Computed values

We ran r²SCAN on CoCu<sub>3</sub> intermetallic (space group Pm-3m) and found that its volume per atom is 11.6 Å³ per atom.

When La3Cu3Bi4 (space group I-43d) (+1% uniaxial strain along [110]) is calculated with PET-OMAD-S (machine-learned potential), the volume per atom is 24.9 Å³ per atom.

When LaZnIn intermetallic (space group P6<sub>3</sub>mc) is calculated with RPA@r2SCAN (remark: doubtful: it includes the strain energy of another functional's geometry), the formation energy per atom is -0.53 eV per atom.

When potassium hexachlorocadmate (space group R-3c) (+3% biaxial strain in the (0001) plane, other dimensions held) is calculated with HSE, the calculated minimum direct band gap is 5.462 eV, the total energy per atom referenced to zero strain is 4.964 meV/atom and the mean in-plane stress σ<sub>∥</sub> (positive = tensile) is 0.978 GPa.

When vanadium diselenide (space group P6<sub>3</sub>mc) is calculated with r2SCAN+D3(BJ), the volume per atom is 20.3 Å³ per atom.

When the strontium tantalum hydride SrTaH<sub>7</sub> (space group P2<sub>1</sub>/m) is calculated with PET-MAD-S 1.6 (machine-learned potential), the minimum optical phonon frequency ω<sub>min</sub> at the Γ point (imaginary modes negative) is -413.4 1/cm.

When Ru2PtNiAl4 (space group P4mm) is calculated with r²SCAN, the formation energy per atom is -0.83 eV per atom.

We ran HSE on the lithium lanthanum antimonide Li<sub>3</sub>LaSb<sub>2</sub> (space group P-3m1) (remark: doubtful: it includes the strain energy of another functional's geometry) and found that its formation energy per atom is -1.03 eV per atom.

We ran GGA-PBEsol on the lithium magnesium zinc nitride Li<sub>2</sub>MgZnN<sub>2</sub> (space group R3m) and found that its a is 3.474 Å, its c is 16.98 Å, its ρ is 3.695 g/cm³ and its nearest-neighbor distance averaged over all atoms is 2.084 Å.

We ran GGA-PBEsol on Mg3HgS4 (space group P-43m) and found that its formation energy per atom is -1.12 eV per atom.

We ran MACE-MPA-0 (machine-learned potential) on the cadmium mercury sulfide CdHgS<sub>2</sub> (space group P2<sub>1</sub>) and found that its configurational energy (Pna21 ordering taken as zero) is 0.292 meV/atom.

When SbGaO2Se (space group P4mm) is calculated with MS2, the volume per atom is 16.4 Å³ per atom.